Computed values

## SnAt2 (space group P63mc), sheet, 2 layers
r2SCAN+rVV10 results
cleavage energy Ecl: 0.24 J/m^2

## Te2O3F2 (space group P-1), sheet, 2 layers
r2SCAN+D3(BJ) results
cleavage energy Ecl: 0.55 J/m^2

## rhombohedral HfSn2S3Se3 (space group R3), 2D form, 2-layer-thick film
PET-MAD-S 1.6+D3(BJ) (machine-learned potential) results
cleavage energy Ecl: 0.32 J/m^2

## SbSe (space group C2/m), sheet, 2 layers
r2SCAN+D3(BJ) results
cleavage energy Ecl: 0.39 J/m^2